Calculated properties

Crystal & Symmetry & Functional & Result \\
\hline
Ga4Au3Sr & P4/mmm & r2SCAN & quadrupole coupling size (Ga) 9.40 MHz; highest NQR line (Ga) 5.11 MHz \\
NpFeTlO6 & P-31c & r²SCAN+U & quadrupole coupling size (O) 4.08 MHz; highest NQR line (O) 1.09 MHz \\
BiIn2La8 & C2/m & r2SCAN & quadrupole coupling size (Bi) 96.6 MHz; highest NQR line (Bi) 15.0 MHz \\
CrTi3S8 & R-3m & r²SCAN+rVV10 & quadrupole coupling size (Ti) 12.0 MHz; highest NQR line (Ti) 2.57 MHz \\
CdSrKBr5 & C2/c & r²SCAN+rVV10 & quadrupole coupling size (Sr) 37.1 MHz; highest NQR line (Sr) 6.16 MHz; field gradient Vzz (Cd) 2.96 ×10²¹ V/m²; field gradient's asymmetry (Cd) 0.96 \\
InBaSi & Imma & r2SCAN & quadrupole coupling size (In) 120 MHz; highest NQR line (In) 19.6 MHz; field gradient Vzz (Si) -3.44 ×10²¹ V/m²; field gradient's asymmetry (Si) 0.15 \\
Cs2KSb2Cl9 & P-3m1 & r²SCAN+rVV10 & quadrupole coupling size (K) 0.025 MHz; highest NQR line (K) 0.013 MHz; field gradient Vzz (Sb) -4.66 ×10²¹ V/m²; field gradient's asymmetry (Sb) 0.00; quadrupole coupling size (Sb) 61.2 MHz; highest NQR line (Sb) 18.4 MHz \\
ZnMn2V & P4/mmm & r2SCAN & quadrupole coupling size (Mn) 15.4 MHz; highest NQR line (Mn) 4.61 MHz; field gradient Vzz (Zn) -4.04 ×10²¹ V/m²; field gradient's asymmetry (Zn) 0.00; quadrupole coupling size (Zn) 11.9 MHz; highest NQR line (Zn) 3.58 MHz \\
ScCo6Sn6 & P6/mmm & r2SCAN & quadrupole coupling size (Co) 56.8 MHz; highest NQR line (Co) 11.1 MHz \\
Cr3ScMg2Se8 & R-3m & r2SCAN & quadrupole coupling size (Sc) 3.92 MHz; highest NQR line (Sc) 0.839 MHz; field gradient Vzz (Cr) 1.04 ×10²¹ V/m²; field gradient's asymmetry (Cr) 0.16; quadrupole coupling size (Cr) 3.79 MHz; highest NQR line (Cr) 1.90 MHz \\
Pb2Zn2Rb3Cs & Pm & r2SCAN & quadrupole coupling size (Zn) 34.7 MHz; highest NQR line (Zn) 10.2 MHz \\
rhombohedral LaAlO3 & R-3c & r2SCAN & quadrupole coupling size (Al) 0.187 MHz; highest NQR line (Al) 0.056 MHz; field gradient Vzz (O) 2.19 ×10²¹ V/m²; field gradient's asymmetry (O) 0.20; quadrupole coupling size (O) 1.36 MHz; highest NQR line (O) 0.404 MHz \\
Ti2CoB2 & P4/mbm & r2SCAN & quadrupole coupling size (Co) 36.7 MHz; highest NQR line (Co) 7.86 MHz; field gradient Vzz (B) 0.26 ×10²¹ V/m²; field gradient's asymmetry (B) 0.69; quadrupole coupling size (B) 0.259 MHz; highest NQR line (B) 0.140 MHz \\
InCu2Ca5 & I4/mcm & r2SCAN & quadrupole coupling size (In) 22.6 MHz; highest NQR line (In) 3.76 MHz \\
Ga4Co5La2 & Fmmm & r2SCAN & quadrupole coupling size (Ga) 32.9 MHz; highest NQR line (Ga) 17.6 MHz \\
Ni3Mn3As2P & P-62m & r2SCAN & quadrupole coupling size (Ni) 4.43 MHz; highest NQR line (Ni) 2.41 MHz; field gradient Vzz (As) -2.90 ×10²¹ V/m²; field gradient's asymmetry (As) 0.05; quadrupole coupling size (As) 21.8 MHz; highest NQR line (As) 10.9 MHz \\
Ga4Au3Ca2Ge & P-4m2 & r2SCAN & quadrupole coupling size (Ge) 47.2 MHz; highest NQR line (Ge) 7.86 MHz \\
Ta2Sr3O2N4 & I4/mmm & r2SCAN & quadrupole coupling size (O) 0.278 MHz; highest NQR line (O) 0.083 MHz; field gradient Vzz (N) 2.90 ×10²¹ V/m²; field gradient's asymmetry (N) 0.32; quadrupole coupling size (N) 1.43 MHz; highest NQR line (N) 1.19 MHz \\
K3NaCu2P2 & Pm & r2SCAN & quadrupole coupling size (Cu) 53.0 MHz; highest NQR line (Cu) 26.6 MHz \\
ZrYbRbF7 & Cmcm & r2SCAN & quadrupole coupling size (Zr) 9.08 MHz; highest NQR line (Zr) 2.71 MHz \\
Ga2Pt2MnTi & P-3m1 & r2SCAN & quadrupole coupling size (Mn) 21.4 MHz; highest NQR line (Mn) 6.43 MHz; field gradient Vzz (Ga) 8.94 ×10²¹ V/m²; field gradient's asymmetry (Ga) 0.00; quadrupole coupling size (Ga) 36.9 MHz; highest NQR line (Ga) 18.5 MHz \\
BiInCa2Sb & P21/m & r²SCAN+rVV10 & quadrupole coupling size (Bi) 793 MHz; highest NQR line (Bi) 129 MHz; field gradient Vzz (Sb) 21.8 ×10²¹ V/m²; field gradient's asymmetry (Sb) 0.27; quadrupole coupling size (Sb) 287 MHz; highest NQR line (Sb) 84.8 MHz \\
HfInTe2 & P-3m1 & r²SCAN+rVV10 & quadrupole coupling size (Hf) 665 MHz; highest NQR line (Hf) 143 MHz; field gradient Vzz (Te) 7.92 ×10²¹ V/m²; field gradient's asymmetry (Te) 0.00 \\
MnOHCl & Pnma & r²SCAN+U+rVV10 & quadrupole coupling size (O) 6.80 MHz; highest NQR line (O) 2.03 MHz; field gradient Vzz (H) 4.23 ×10²¹ V/m²; field gradient's asymmetry (H) 0.00; quadrupole coupling size (H) 0.293 MHz; highest NQR line (H) 0.220 MHz \\